HSE06 gives sodium trithiophosphate(100) (Cmc21, no. 36) (Na-terminated, with S beneath, from the bulk band edges) an electron affinity (EA) of 1.90 eV.
HSE06 predicts that the (11-1) surface of NaOH (P21/m) (ending in O over NaH, from the bulk band edges) has an ionization potential (IP) of 4.86 eV.
HSE06 gives the (100) surface of Ba2CaSeO6 (Fm-3m) (ending in CaSeO4 over O, from the bulk band edges) an ionization potential (IP) of 6.45 eV.
r²SCAN gives quartz-type boron arsenate(10-10) (P3121, no. 152) (O-terminated, with a half-occupied layer of O, B (out of BAs), As (out of BAs), a half-occupied layer of O, O and O beneath) an O surface-atom displacement along the outward normal, referenced to the slab center of 0.38 Å.